Computed values

bare Co(0001) slab, surface Co atom (bonded to 9 Co, and to C of the adsorbate; 0.1 Å above the adsorbate-free surface's top heavy atom; one of 2 alike) beside reacted CoCp2 (split into C10H8Co (on Co) and 2 × H (on Co)), adsorbed at a surface density of 1.19 × 10¹⁴ per cm² / r2SCAN ΔSCF on r2SCAN+rVV10 geometries (remark: its lab check passed, but had no case like this; other products may be lower; about the mean of a spin-split line) / Co 2p3/2 binding energy shift relative to the substrate peak: 0.06 eV / initial-state part of BE(Co 2p3/2) − BE(substrate Co 2p3/2): 0.00 eV / final-state component of the Co 2p3/2 CLS (referenced to the substrate line): 0.06 eV